First-principles data

InN, Al interstitial defect; DD-RSH-CAM; shortest Al–N bond length, q = +3 1.86 Å
the reaction CH3O* → HCHO* + H* on Al/Rh-terminated RhAl(110); r2SCAN+rVV10//rev-vdW-DF2 (remark: not checked against measurements); ΔE_rxn (species adsorbed separately) 0.30 eV